PBE0-D3(BJ) run on gaseous GeH2(PMe3) finished: μ = 5.22 D, E_HOMO = -5.64 eV, calculated HOMO-LUMO energy gap = 5.15 eV, ZPE correction to the electronic energy = 335.4 kJ/mol, S⦵(298 K) = 396 J/(mol K), harmonic IR peak position of the most intense band = 1863 cm⁻¹
ωB97M-V without VV10//ωB97X-D3(BJ) run on gaseous Al(vinyl), name: vinylaluminium finished: molecular dipole moment = 0.67 D
ωB97M-V without VV10//ωB97X-D3(BJ) run on gaseous Mo(CO)4(N2), name: tetracarbonyl(dinitrogen)molybdenum finished: molecular dipole moment = 3.74 D
ωB97M-V without VV10//ωB97X-D3(BJ) run on gaseous VCl4, name: vanadium tetrachloride finished: molecular dipole moment = 0.00 D
ωB97M-V without VV10//ωB97X-D3(BJ) run on gaseous MgHEt, name: ethylhydridomagnesium finished: molecular dipole moment = 0.55 D
scalar-relativistic r²SCAN run on Sc–Se pair (neutral atoms, isolated), μ < 0 if Se is δ−, lowest-energy electronic solution found finished: dipole moment function μ(R) at R = 1.2 Å = -0.94 D, dipole moment function μ(R) at R = 1.3 Å = 0.30 D, dipole moment function μ(R) at R = 1.4 Å = -0.91 D, dipole moment function μ(R) at R = 1.5 Å = -1.91 D, dipole moment function μ(R) at R = 1.6 Å = -2.74 D, dipole moment function μ(R) at R = 1.8 Å = -3.74 D
ωB97X-D3(BJ) run on gaseous triplet CuH(NH2)Cl (remark: a species has a lower, rearranged form; a species is a high-lying triplet, not what would really form) finished: molecular dipole moment = 5.74 D
ωB97M-V without VV10//ωB97X-D3(BJ) run on gaseous CuCp(N2), name: (cyclopentadienyl)(dinitrogen)copper finished: molecular dipole moment = 2.12 D
scalar-relativistic r²SCAN run on In–Pt pair (neutral atoms, isolated), μ < 0 if Pt is δ−, lowest-energy electronic solution found finished: dipole moment function μ(R) at R = 0.9 Å = 0.13 D, dipole moment function μ(R) at R = 1 Å = 0.99 D, dipole moment function μ(R) at R = 1.1 Å = 0.75 D, dipole moment function μ(R) at R = 1.2 Å = 0.52 D, dipole moment function μ(R) at R = 1.3 Å = 0.33 D, dipole moment function μ(R) at R = 1.4 Å = -0.85 D
PBE0-D3(BJ) run on gaseous [Sn(OiPr)2]2 finished: μ = 0.00 D, E_HOMO = -6.50 eV, calculated HOMO-LUMO energy gap = 5.41 eV, ZPE correction to the electronic energy = 1030.1 kJ/mol, S⦵(298 K) = 719 J/(mol K), harmonic IR peak position of the most intense band = 1164 cm⁻¹
scalar-relativistic r²SCAN run on Ne–In pair (neutral atoms, isolated), μ < 0 if In is δ−, lowest-energy electronic solution found finished: dipole moment function μ(R) at R = 1.8 Å = -2.41 D, dipole moment function μ(R) at R = 2 Å = -1.86 D, dipole moment function μ(R) at R = 2.2 Å = -1.36 D, dipole moment function μ(R) at R = 2.4 Å = -0.96 D, dipole moment function μ(R) at R = 2.6 Å = -0.66 D, dipole moment function μ(R) at R = 2.8 Å = -0.44 D
scalar-relativistic r²SCAN run on Br–Nb pair (neutral atoms, isolated), μ < 0 if Nb is δ−, lowest-energy electronic solution found finished: dipole moment function μ(R) at R = 0.3 Å = -3.46 D, dipole moment function μ(R) at R = 0.35 Å = 1.01 D, dipole moment function μ(R) at R = 0.4 Å = 0.58 D, dipole moment function μ(R) at R = 0.45 Å = 0.12 D, dipole moment function μ(R) at R = 0.5 Å = -1.12 D, dipole moment function μ(R) at R = 0.6 Å = -2.86 D
PBE0-D3(BJ) run on gaseous HfBr3 finished: μ = 0.01 D, E_HOMO = -6.07 eV, calculated HOMO-LUMO energy gap = 3.65 eV, ZPE correction to the electronic energy = 5.6 kJ/mol, S⦵(298 K) = 375 J/(mol K), harmonic IR peak position of the most intense band = 276 cm⁻¹
ωB97M-V without VV10//ωB97X-D3(BJ) run on gaseous Mo(CNMe), name: (methyl isocyanide)molybdenum (remark: a ground state's spin is unsure) finished: molecular dipole moment = 2.84 D
scalar-relativistic r²SCAN run on N–Cr pair (neutral atoms, isolated), μ < 0 if Cr is δ−, lowest-energy electronic solution found finished: dipole moment function μ(R) at R = 0.8 Å = -2.89 D, dipole moment function μ(R) at R = 0.9 Å = -2.26 D, dipole moment function μ(R) at R = 1 Å = -1.35 D, dipole moment function μ(R) at R = 1.1 Å = -0.32 D, dipole moment function μ(R) at R = 1.2 Å = 0.68 D, dipole moment function μ(R) at R = 1.3 Å = 1.57 D
ωB97M-V without VV10//ωB97X-D3(BJ) run on gaseous TaCl3, name: tantalum trichloride (remark: a ground state's spin is unsure; spin-contaminated) finished: molecular dipole moment = 0.23 D
ωB97M-V without VV10//ωB97X-D3(BJ) run on gaseous As(NH2)3, name: triaminoarsine finished: molecular dipole moment = 0.96 D
PBE0-D3(BJ) run on gaseous BiH2(OEt) finished: μ = 1.47 D, E_HOMO = -7.41 eV, calculated HOMO-LUMO energy gap = 6.22 eV, ZPE correction to the electronic energy = 215.7 kJ/mol, S⦵(298 K) = 347 J/(mol K), harmonic IR peak position of the most intense band = 1782 cm⁻¹
ωB97M-V without VV10//ωB97X-D3(BJ) run on gaseous MoF2Cl3, name: trichlorodifluoromolybdenum finished: molecular dipole moment = 0.25 D
ωB97M-V without VV10//ωB97X-D3(BJ) run on gaseous Ru(Me-amd)(CO)2, name: dicarbonyl(N,N'-dimethylacetamidinato)ruthenium finished: molecular dipole moment = 4.00 D
ωB97M-V without VV10//ωB97X-D3(BJ) run on gaseous Si(vinyl)Cl, name: chloro(vinyl)silicon finished: molecular dipole moment = 2.36 D
scalar-relativistic r²SCAN run on Ti–Nb pair (neutral atoms, isolated), μ < 0 if Nb is δ−, lowest-energy electronic solution found finished: dipole moment function μ(R) at R = 2 Å = -0.20 D
PBE0-D3(BJ) run on gaseous ZrCpF3 finished: μ = 3.15 D, E_HOMO = -7.89 eV, calculated HOMO-LUMO energy gap = 6.97 eV, ZPE correction to the electronic energy = 237.6 kJ/mol, S⦵(298 K) = 388 J/(mol K), harmonic IR peak position of the most intense band = 644 cm⁻¹
ωB97X-D3(BJ) run on gaseous Hf(OSi(CH3)(OSiH3)2)(CH3O)3 finished: molecular dipole moment = 1.92 D
ωB97M-V without VV10//ωB97X-D3(BJ) run on gaseous ZnEt2(py), name: diethyl(pyridine)zinc finished: molecular dipole moment = 5.12 D
scalar-relativistic r²SCAN run on an isolated pair of neutral As and Br atoms, lowest electronic state found, positive if the Br end is positive finished: dipole moment function μ(R) at R = 0.6 Å = 0.62 D, dipole moment function μ(R) at R = 0.7 Å = 1.51 D, dipole moment function μ(R) at R = 0.8 Å = 1.68 D, dipole moment function μ(R) at R = 0.9 Å = 1.83 D, dipole moment function μ(R) at R = 1 Å = 1.96 D, dipole moment function μ(R) at R = 1.1 Å = 2.07 D
ωB97M-V without VV10//ωB97X-D3(BJ) run on gaseous BEt3, name: triethylborane finished: molecular dipole moment = 0.01 D
PBE0-D3(BJ) run on gaseous GaHBr2 finished: μ = 1.45 D, E_HOMO = -8.46 eV, calculated HOMO-LUMO energy gap = 6.63 eV, ZPE correction to the electronic energy = 22.7 kJ/mol, S⦵(298 K) = 322 J/(mol K), harmonic IR peak position of the most intense band = 599 cm⁻¹
PBE0-D3(BJ) run on gaseous BMe2(OSiH3) finished: μ = 0.67 D, E_HOMO = -8.11 eV, calculated HOMO-LUMO energy gap = 7.84 eV, ZPE correction to the electronic energy = 281.1 kJ/mol, S⦵(298 K) = 375 J/(mol K), harmonic IR peak position of the most intense band = 1361 cm⁻¹
ωB97M-V without VV10//ωB97X-D3(BJ) run on gaseous Mo(CO)(NH3), name: ammine(carbonyl)molybdenum finished: molecular dipole moment = 8.12 D
PBE0-D3(BJ) run on gaseous AlH2(vinyl) finished: μ = 0.86 D, E_HOMO = -8.10 eV, calculated HOMO-LUMO energy gap = 6.42 eV, ZPE correction to the electronic energy = 143.9 kJ/mol, S⦵(298 K) = 288 J/(mol K), harmonic IR peak position of the most intense band = 1914 cm⁻¹
scalar-relativistic r²SCAN run on an isolated pair of neutral Na and V atoms, lowest electronic state found, positive if the V end is positive finished: dipole moment function μ(R) at R = 0.15 Å = -0.90 D, dipole moment function μ(R) at R = 0.2 Å = -1.76 D, dipole moment function μ(R) at R = 0.25 Å = 4.07 D, dipole moment function μ(R) at R = 0.3 Å = 4.71 D, dipole moment function μ(R) at R = 0.35 Å = 4.60 D, dipole moment function μ(R) at R = 0.4 Å = 2.47 D